Simulation summary

Na3AlP2 (Ibam); AMSET without the carriers' screening of phonons (r2SCAN's bands fitted to HSE06's, with spin-orbit coupling); AMSET-calculated hole mobility μ<sub>h</sub> at 600 K 2 cm2/V·s; AMSET power factor S²σ at optimal hole doping at 600 K 7.2 μW/(cm K²); Seebeck coefficient calculated with AMSET at 600 K and a hole concentration of 10¹⁹ cm⁻³ 548 μV K⁻¹; peak p-type ZT at 600 K with an assumed lattice thermal conductivity 0.36; hole mobility μ<sub>h</sub> at 600 K along the second-highest-mobility axis (AMSET) 1 cm2/V·s; Fröhlich scattering rate for holes in the pristine material at 600 K 561.0 per ps